Computed values

Within HSE06, O on N's site in chalcopyrite ZnSnN2 (I-42d) is found to have a (0/+1) charge transition level above the VBM of 1.17 eV and a donor ionization energy (0/+1) of 0.00 eV.

A lithium-on-zinc substitution in Ca2ZnO3 (Cmc21) was studied in HSE06, where its (-1/+1) charge transition level above the VBM equals 1.05 eV and its (-1/+1) charge transition level below the CBM equals 3.02 eV.

Within r2SCAN with HSE06 band edges, a selenium-site vacancy in HgBeSe2 (I-42d) is found to have a (0/+2) charge transition level above the VBM of 0.72 eV, a (0/+2) charge transition level below the CBM of 1.13 eV, a (-2/0) charge transition level above the VBM of 1.78 eV and a (-2/0) charge transition level below the CBM of 0.08 eV.

An indium-on-cadmium substitution in ordered Hg0.25Cd0.75Te (P-43m) was studied in HSE06, where its (0/+1) charge transition level above the VBM equals 1.12 eV and its donor ionization energy (0/+1) equals 0.00 eV.